(101) face of alpha-cristobalite SiO2 carrying 4.9 hydroxyls per square nanometre as single silanols, Mo atom (in C6H18MoN3; bonded to 3 N, and to O of the surface) of the adsorbed product of the step O-H* + Mo(NMe2)4 → O-Mo(NMe2)3* + HNMe2, at a coverage of 0.61/nm²
functional: r²SCAN ΔSCF on r²SCAN+rVV10 geometries
remark: its lab check passed, but had no case like this; its calibration, in a metal, may not carry over; the product may have lower forms; less sure for a transition metal in a compound
BE(Mo 3d5/2) relative to E_vac of the surface prior to adsorption (single-line experimental calibration): 234.58 eV

monoclinic HfO2, Lu_Hf–F_O pair, global-minimum configuration found for each charge state
functional: DFT-HSE06
remark: the supercell may bias an open shell's anisotropy; not checked against measurements
lowest principal value of the elastic dipole tensor for q = +1, E_F = E_VBM (positive = expansive): 4.8 eV
intermediate principal value of the elastic dipole tensor (positive = expansive) for charge state +1, Fermi level at the VBM: 7.5 eV
highest elastic dipole principal value for the defect with charge +1, Fermi level at the top of the valence band (expansion positive): 8.3 eV

Si, Co_i–Zn_Si pair, charge -1, spin 1, about C3v symmetry, nucleus: Si with 4 Si at 2.36 to 2.39 Å and 1 Co at 2.78 Å, 2.78 Å from the atom with the most spin, mean of 3 alike
functional: DD-PBE0 on HSE06 geometries
remark: the isotropic part lacks core polarization
A_iso(²⁹Si): -12.9 MHz
anisotropic HF interaction constant b for ²⁹Si (defined by A∥ = a + 2b): -0.87 MHz

AlN(0001) with 3/4 ML of F (1 ML = one per top-layer Al atom), surface F atom (bonded to Al; level with the adsorbate-free surface's top heavy atom; one of 5 alike) beside intact adsorbed WF6, at a coverage of 1.00/nm²
functional: r²SCAN+rVV10
remark: the slab has an unscreened polarization field; a bond of the surface opens
d(F–Al): 1.65 Å

bare Rh(111), ordered monolayer of the carboxylic acid C7H6O2 (R-COOH → RCOO* + ½ H2, R = phenyl), 4.6 molecules per nm², 2 per cell
functional: optB88-vdW on rev-vdW-DF2 geometries
remark: not checked against measurements; noisy by about 0.05 eV
substrate work function before coating: 5.45 eV